Computed values

At the DFT-r2SCAN level, Y₆PN₂S₃ (C2/m, no. 12) shows a bulk elastic modulus of 109 GPa.

According to DFT-r2SCAN, Y₃Cu₄B₄C₃ (I4/mmm, no. 139) has a bulk elastic modulus of 151 GPa.

At the DFT-r2SCAN level, Fe3Zn (Cmmm) shows a bulk elastic modulus of 154 GPa.

At the DFT-r2SCAN level, Ti3TlN (Pm-3m) shows a bulk elastic modulus of 153 GPa.

According to DFT-r2SCAN, IrPtGe6S2 (P-1) has a bulk elastic modulus of 103 GPa.

At the r²SCAN+U level, Sr₃Mn₂FeO₉ (P3̄m1, no. 164) shows a bulk elastic modulus of 172 GPa.

According to DFT-r2SCAN, Sc8CS3 (R-3m) has a bulk elastic modulus of 72 GPa.

According to DFT-r2SCAN, Dion–Jacobson CsBiNb₂O₇ has a bulk elastic modulus of 63 GPa.

At the DFT-r2SCAN level, FeHf₈Te₆ (Pmmn, no. 59) shows a bulk elastic modulus of 66 GPa.

At the DFT-r2SCAN level, LaPd₃Rh₄O₁₂ (Im3̄, no. 204) shows a bulk elastic modulus of 238 GPa.

According to DFT-r2SCAN, Ti5Ru4Ga (P4/mmm) has a bulk elastic modulus of 202 GPa.

According to DFT-r2SCAN, V2Co3Ga2 (R-3m) has a bulk elastic modulus of 171 GPa.

At the DFT-r2SCAN level, VCr₂Ge (Ama2, no. 40) shows a bulk elastic modulus of 119 GPa.

At the DFT-r2SCAN level, Cr₇Mn (R3̄m, no. 166) shows a bulk elastic modulus of 81 GPa.

According to DFT-r2SCAN, Y5Co5Ga (Cmcm) has a bulk elastic modulus of 78 GPa.

At the DFT-r2SCAN level, CuRhVS₄ (Imma, no. 74) shows a bulk elastic modulus of 110 GPa.

At the r²SCAN+rVV10 level, 3R-NbSe₂ (R3m, no. 160) shows a bulk elastic modulus of 45 GPa. In the lab, NbSe2 (P63/mmc) shows a bulk modulus of 41 GPa.

According to DFT-r2SCAN, Co₂CuGe (I4/mmm, no. 139) has a bulk elastic modulus of 171 GPa.

According to DFT-r2SCAN, NiGe₂ (Fm3̄m, no. 225) has a bulk elastic modulus of 122 GPa.

At the DFT-r2SCAN level, AcAgOS (P4/nmm, no. 129) shows a bulk elastic modulus of 74 GPa.

According to DFT-r2SCAN, Bi₄NiS₇ (C2/m, no. 12) has a bulk elastic modulus of 39 GPa.

At the r²SCAN+rVV10 level, C16H14CuO6 (P21/c) shows a bulk elastic modulus of 18 GPa.

According to r²SCAN+U, Ni₂MnRhO₆ (R3, no. 146) has a bulk elastic modulus of 209 GPa.

At the DFT-r2SCAN level, ZrPdAgAl (F4̄3m, no. 216) shows a bulk elastic modulus of 144 GPa.